Computed values

Q: What does r2SCAN + SOC give for hole carriers in Ge4SiS6 [Cc, #9]?
A: The Seebeck coefficient (1e+18 cm⁻³ doping, 900 K) is 718 μV K⁻¹, the Seebeck coefficient (1e+19 cm⁻³ doping, 900 K) is 520 μV K⁻¹, the Seebeck coefficient (1e+20 cm⁻³ doping, 900 K) is 322 μV K⁻¹ and the Seebeck coefficient (1e+21 cm⁻³ doping, 900 K) is 134 μV K⁻¹.